Calculated properties

crystal, system, theory, potential energy gained by the system at time 113.43 fs [eV], potential energy gained by the system at time 146.25 fs [eV], potential energy gained by the system at time 177.22 fs [eV], potential energy gained by the system at time 206.95 fs [eV], potential energy gained by the system at time 241.94 fs [eV]
"HF-modified monoclinic HfO₂(1̄11) (0.8 HF/nm², starting from the bare surface)", "recoil ejection of Hf from the surface, Hf launched straight out along the surface normal, E_recoil = 25.3 eV, 6×Hf-O + 1×Hf-F bonds, 1.71 Å under the highest atom, A = 1.31 nm², T = 0 K, one run", r2SCAN molecular dynamics, 14.44, 16.35, 16.50, 16.08, 18.55